Simulation summary

B-O hydrolysis step in the dissolution of borosilicate glass by liquid water (cluster model B(OH)2-OSi(OH)3), 2 additional explicit water molecules, pure water, associative mechanism / ωB97M-V/SMD//B3LYP-D4 (remark: this method missed its lab check; the change with temperature is unreliable) / ΔG‡ at 80 °C (maximum rise in G from the reactants or any prior minimum) 83.3 kJ mol⁻¹ / decadic logarithm of the Eyring–Polanyi rate per bond in s⁻¹ at 80 °C in neat water 0.6 / ΔG‡ at 160 °C (maximum rise in G from the reactants or any prior minimum) 99.3 kJ mol⁻¹ / decadic logarithm of the Eyring–Polanyi rate per bond in s⁻¹ at 160 °C in neat water 1.0
OH-terminated α-cristobalite SiO2(101) with 4.9 OH nm⁻² as single silanols, reaction O-H* + BEt3 → O-BEt2* + C2H6 (first ligand exchange), simulation cell of area 1.63 nm² / HSE06-D3(BJ)//r2SCAN+rVV10 (remark: r2SCAN+rVV10 missed its lab check on barriers) / reaction barrier with respect to the adsorbed initial state 0.96 eV / energy of the activated complex with the isolated reactants taken as zero 0.41 eV / Ea,rev (from adsorbed products) 2.33 eV / maximum rise in energy from any state to a later one on the full reaction and desorption profile 0.96 eV
Ir(111), with a quarter layer of O in fcc hollows (2×2), Ir atom (bonded to 5 C, and to O and 3 Ir of the surface) of intact adsorbed (1,3-cyclohexadiene)(methylcyclopentadienyl)iridium, coverage 0.98 per nm² / RPBE ΔSCF on r2SCAN+rVV10 geometries (remark: not checked against measurements; partly dissociated, with a bond stretched by over 18%; a bond of the surface opens; less sure for a transition metal in a compound) / core-level Ir 4f7/2 binding-energy shift (relative to Ir bonded to 9 C in gaseous Ir(MeCp)(chd), after adding the adsorbate-free surface's work function) 0.06 eV
O-site vacancy in a low-density amorphous InGaZnO4 model (5.24 g/cm³), realization no. 5 of the 168-atom cell / DD-PBE0 + transition-state theory with r2SCAN prefactors (remark: a learned potential made the glass; not checked against measurements; corrected for the glass's own relaxation) / log₁₀(D₀ / cm² s⁻¹) for charge state +2, 100–400 °C 0.2
Si0.5Ge0.5(100)-2×1 with 1 ML of H (one on every dimer atom), C atom (in C6H18N3Sn; bonded to 3 H and N; one of 6 alike) of the adsorbed product of the step Si-H* + Sn(NMe2)4 → Si-Sn(NMe2)3* + HNMe2, surface concentration Γ = 0.82 nm⁻² / r2SCAN+rVV10 (remark: one random arrangement of the alloy; the product may have lower forms) / C-H bond length (min) 1.09 angstrom / C-H bond length (max) 1.10 angstrom / bonded C–N distance 1.45 angstrom / height above the topmost non-hydrogen atom of the adsorbate-free surface 4.4 angstrom
clean (0001) surface of the α polymorph of Al2O3, reaction Si2Cl6 → SiCl3* + SiCl3* (dissociative adsorption; SiCl3 = trichlorosilyl), surface supercell of 1.37 nm² / r2SCAN+rVV10 (remark: not checked against measurements) / binding energy before reaction (negative if bound) -1.01 eV / energy of the product relative to the separated reactants -2.43 eV
IrF6 adsorbed on Al/Ir-terminated IrAl(110) precovered with 6.8 CH3 per nm², 1.02 nm² cell / RPBE//rev-vdW-DF2 (remark: the same calculation in rev-vdW-DF2 missed its lab check on clean surfaces; an adsorbed state may be short-lived; the surface itself rearranges; it may split as it lands) / E_ads − E_ads(clean surface), positive if weaker 1.06 eV
scission of the In-O linkage in In(OH)2(H2O)-OZn(OH)(H2O)2, a cluster model for an oxide containing In, Ga, Zn or Sn such as IGZO or ITO, by HCl in water, with 3 extra waters treated explicitly, 1 mol L⁻¹ preassembled etchant, metal first coordinates the incoming group / ωB97M-V/SMD//B3LYP-D4 (remark: this method missed its lab check; the metal has fewer neighbors than in many solids, so may react far more easily than its film; the metal may hold too few waters; ωB97M-V's barriers on metals are below measured ones; forms with a further bridge, which can be much lower, were left out) / gas-phase electronic component of the free-energy barrier at 25 °C 76.1 kJ mol⁻¹ / continuum solvation contribution to the Gibbs energy of activation at 25 °C -43.3 kJ mol⁻¹ / ΔH_therm contribution to ΔG‡(25 °C) -2.3 kJ mol⁻¹ / −TΔ‡S (25 °C) 6.6 kJ mol⁻¹